First-principles data

Al2AsBiO6 (R3, No. 146) | r2SCAN meta-GGA | atomic volume 13.6 A^3/atom
YOBr (P4/nmm) | optB86b-vdW | atomic volume 20.5 A^3/atom